Simulation summary

Compound	Symmetry	Method	Result	experiment
orthorhombic Fe-Rh-Pt compound Fe4Rh3Pt	Pmma	r2SCAN	states at the Fermi level 0.77 per eV per atom	-
cubic Mn	Im-3m	r2SCAN	mean spins with what they induce (Mn) 3.84 μB	-
monoclinic Y-Au-Ga compound Y2Au2Ga3	C2/m	r2SCAN	resistivity times mean free path along worst axis 24.4 ×10⁻¹⁶ Ω m²	-
orthorhombic Rh-Cu-Zn compound RhCu14Zn	Amm2	r2SCAN	electrons per atom (filled shells, Rh 4d) 8.7; band centre from the Fermi level (filled shells, Rh 4d) -2.36 eV; electrons per atom (filled shells, Cu 3d) 9.8; band centre from the Fermi level (filled shells, Cu 3d) -2.93 eV; electrons per atom (filled shells, Zn 3d) 10; band centre from the Fermi level (filled shells, Zn 3d) -7.50 eV	-
LiPu2S3	Immm	r2SCAN	site moments (Pu) 4.94 μB	-
CaTe3O8	C2/c	r2SCAN	shear modulus 45.9 GPa; Young's modulus 112 GPa; Poisson ratio 0.22; density 5.65 g/cm³; hydrostatic bulk modulus 58.6 GPa; universal anisotropy index 1.2	density 5.699 g/cm³ (carlfriesite, calculated from cell, X-ray)
orthorhombic Ba-Zn-In compound Ba2Zn2In	Immm	r2SCAN	permittivity at 633 nm (ε1) -6.0; permittivity at 633 nm (ε2) 15	-
Y2MgPd5Zn2	P4/mbm	r2SCAN	volume 17.6 Å³/atom	-